First-principles data

PET-OMAD-S (machine-learned potential) run on monoclinic Sc2InN3 (scandium indium nitride) (space group C2/m) finished: formation energy per atom = -1.31 eV per atom
LAK run on monoclinic BVO (space group P2/m) (remark: doubtful: it includes the strain energy of another functional's geometry) finished: formation energy per atom = -1.85 eV per atom
DFT-PBE run on Mn5Fe5Si6 (space group Amm2) finished: formation energy per atom = -0.37 eV per atom
DFT (LDA) run on TiNiSi (space group P-62m) (remark: doubtful: it includes the strain energy of another functional's geometry) finished: formation energy per atom = -0.88 eV per atom
DFT-PBE run on rhombohedral Li2NbTaO6 (lithium niobium tantalum oxide) (space group R3) finished: formation energy per atom = -2.64 eV per atom
DFT-r2SCAN run on Zr2CN (space group P3m1) finished: formation energy per atom = -1.57 eV per atom
DFT-r2SCAN run on rock-salt aluminum nitride finished: formation energy per atom = -1.53 eV per atom [experiment: AlN (hexagonal, P63mc): formation enthalpy = -318 kJ/mol (298.15 K)]
PET-OMat-S (machine-learned potential) run on monoclinic HfTiW2Si4 (hafnium titanium tungsten silicide) (space group Pm) finished: formation energy per atom = -0.37 eV per atom
DFT-PBE run on monoclinic TiNbN2 (titanium niobium nitride) (space group C2/m) (remark: doubtful: it includes the strain energy of another functional's geometry) finished: formation energy per atom = -1.35 eV per atom
DFT-PBEsol run on SnSiSe4 (space group C2) finished: formation energy per atom = -0.25 eV per atom
DFT-PBEsol run on rhombohedral HfTi4N5 (hafnium titanium nitride) (space group R-3m) finished: formation energy per atom = -1.94 eV per atom
SevenNet-0 (machine-learned potential) run on trigonal MoWN2 (molybdenum tungsten nitride) (space group P3m1) finished: formation energy per atom = -0.37 eV per atom
optB86b-vdW run on AlB2-type niobium diboride (space group P6/mmm) finished: formation energy per atom = -0.75 eV per atom [experiment: formation enthalpy = -251.2 kJ/mol (298 K)]
DFT-PBE run on LaHfFe4Si4 (space group C2/m) finished: formation energy per atom = -0.58 eV per atom
WC run on Y3AlN4 (space group P3m1) (remark: doubtful: it includes the strain energy of another functional's geometry) finished: formation energy per atom = -1.67 eV per atom
rSCAN run on ScAl3O6 (space group Pm) (remark: doubtful: it includes the strain energy of another functional's geometry) finished: formation energy per atom = -3.25 eV per atom